Simulation summary

We ran PBEsol ΔSCF on r²SCAN+rVV10 geometries on a surface Si atom (bonded to 3 N, and to C of the adsorbate; 0.2 Å below the adsorbate-free surface's top heavy atom; one of 2 alike) beside reacted Pt(MeCp)Me3 (split into C9H15Pt (on N and Si) and H (on N)) on bare β-Si3N4(0001) (coverage 0.67 per nm²) (remark: its lab check passed, but had no case like this; the surface is metastable, as it has a lower form; other products may be lower) and found that its BE(Si 2p3/2) relative to E_vac of the surface prior to adsorption (single-line experimental calibration) is 107.01 eV and its E_B(Si 2p3/2) − E_B(substrate Si 2p3/2) is 0.29 eV.